DFT results

α-AlF3(01-12) at its fivefold site, reaction Al(py)* + pyridine(g) → Al(py)2* (py = pyridine) at a top Al atom (originally bonded to 5 F), 1.92 nm² cell by r2SCAN+rVV10 (remark: not checked against measurements; a state may be metastable) → energy of reaction for ligand uptake 0.77 eV